Crystal & System & Method & Remark & net Co deposition per ALD cycle at 400 °C [atoms/nm²] & net Si deposition per ALD cycle at 400 °C [atoms/nm²] \\
\hline
thermal ALD of CoSi2 on Co/Si-terminated CoSi2(110) from CoH(PF3)4, then SiH3N(CH3)2 & doses: 10 Pa for 2 s then 100 Pa for 10 s, with 5 s purges & a mean-field microkinetic model on optB88-vdW//rev-vdW-DF2 (worse than guessing on published processes) & this model missed its lab check; growth from the precursor alone may be false; some by-products' volatility is assumed; saturation is unsure, as dense layers rebuild the surface; no growth of CoSi2, with solid C favoured; that may be false, as this functional puts deposition too far uphill & 0.00 & 0.00 \\